When Y6PtCu2 (Immm) is calculated with DFT-r2SCAN, the states at Fermi level with spin-orbit coupling is 0.86 per eV per atom and the cohesive energy with spin-orbit coupling is 4.54 eV/atom.
When Au3In2Sn2 (C2/m) is calculated with DFT-r2SCAN, the states at Fermi level with spin-orbit coupling is 0.38 per eV per atom.
We ran r2SCAN+rVV10 on IrIBr6 (C2/m) and found that its states at Fermi level with spin-orbit coupling is 0.67 per eV per atom.
When ScIrZn2 (Pmmn) is calculated with DFT-r2SCAN, the states at Fermi level with spin-orbit coupling is 0.43 per eV per atom and the cohesive energy with spin-orbit coupling is 3.92 eV/atom.